Compound  Symmetry  Case  Method  Remark  ⁶⁹Ga isotropic hyperfine coupling [MHz]  Axial hyperfine coupling constant b of ⁶⁹Ga (with A∥ = a + 2b) [MHz]
wurtzite GaN  P63mc  Fe on Ga's site next to interstitial N, charge +1, spin 5/2, about C1 symmetry, nucleus: Ga with 4 N at 1.89 to 1.91 Å, 3.63 Å from the atom with the most spin  DD-PBE0 on HSE06 geometries  a state with opposed spins is lower; not HSE06's ground state; the isotropic part lacks core polarization  -9.44  -1.32